First-principles data

La2Sc2In2O (space group I4/mmm), neutral O vacancy, 35-atom cell / GGA-PBEsol / electronic DOS in a window of about ±0.4 eV centered on the Fermi energy 0.788 states/eV per atom
Ag5Al7 (space group Cmmm) / r²SCAN (remark: doubtful: differences from other cells or methods may come from unequal k-meshes, smearings or other settings) / electronic DOS in a window of about ±0.4 eV centered on the Fermi energy 0.299 states/eV per atom
Mg5PdAl (space group P4/mmm), neutral Pd antisite on the Al site (Pd_Al), 56 atoms per supercell / DFT-LDA / electronic DOS in a window of about ±0.4 eV centered on the Fermi energy 0.368 states/eV per atom
YZr3N4 (space group Cmmm), neutral Zr vacancy (site 1 of 2), 32-atom cell / GGA-PBEsol / electronic DOS in a window of about ±0.4 eV centered on the Fermi energy 0.230 states/eV per atom
Y3Ru2Au (space group P4/mmm) / r²SCAN / electronic DOS in a window of about ±0.4 eV centered on the Fermi energy 0.476 states/eV per atom
Nb2W2S7Te (space group P3m1), Sb substituting for W (site 2 of 2), 1 in 6 / rev-vdW-DF2 / electronic DOS in a window of about ±0.4 eV centered on the Fermi energy 0.496 states/eV per atom
LaTe2S, neutral La vacancy in a sheet, 32-atom cell / HSE / electronic DOS in a window of about ±0.4 eV centered on the Fermi energy 0.260 states/eV per atom
Hf2TiC3 (space group P-3m1), B substituting for C (B_C) (site 3 of 4), substitution level 1/24 / r²SCAN / electronic DOS in a window of about ±0.4 eV centered on the Fermi energy 0.150 states/eV per atom
Ta4NiAl (space group P4/mcc) / OFR2 / electronic DOS in a window of about ±0.4 eV centered on the Fermi energy 0.750 states/eV per atom
Ti4CoPt3Si4 (space group Pm), neutral Ti antisite on the Pt site (Ti_Pt) (site 3 of 3), 24 atoms per supercell / r²SCAN / electronic DOS in a window of about ±0.4 eV centered on the Fermi energy 0.588 states/eV per atom
Ta15W (space group Pm-3m) / HSEsol / electronic DOS in a window of about ±0.4 eV centered on the Fermi energy 1.017 states/eV per atom
VW3N4 (space group Pmm2), neutral N vacancy defect (Va_N) (next to 2 V and 4 W), 32 atoms per supercell / r²SCAN+SOC / electronic DOS in a window of about ±0.4 eV centered on the Fermi energy 0.416 states/eV per atom
Ti3WMo2B4 (space group Amm2), neutral N interstitial (N_i), 30 atoms per supercell / r²SCAN / electronic DOS in a window of about ±0.4 eV centered on the Fermi energy 0.304 states/eV per atom
Cu (space group Fm-3m), Ta on a lattice site (Ta_Cu), substitution level 1/27 / DFT-LDA / electronic DOS in a window of about ±0.4 eV centered on the Fermi energy 0.440 states/eV per atom
Hf4FeGa (space group P4/mcc), Pb substituting for Ga (Pb_Ga), substitution level 1/4 / TASK / electronic DOS in a window of about ±0.4 eV centered on the Fermi energy 0.813 states/eV per atom
α′-Ag3In (space group Pm-3m), Ti substituting for In, 1 in 8 / r²SCAN+rVV10+SOC / electronic DOS in a window of about ±0.4 eV centered on the Fermi energy 0.325 states/eV per atom